Calculated properties

Crystal, System, Theory, Remark, Segregation energy from its most stable site in bulk Cu (negative if bound) [eV]
interstitial F at the asymmetric 52.2° grain boundary (3 -4 0)/(2 -11 10) (Σ75) in fcc Cu, "site ranked 21 of 62 from the most stable by a learned potential, 1.04 solute atoms per nm²", r2SCAN meta-GGA, not checked against measurements; the solute changed the boundary's structure; may depend on the cell's size, -0.69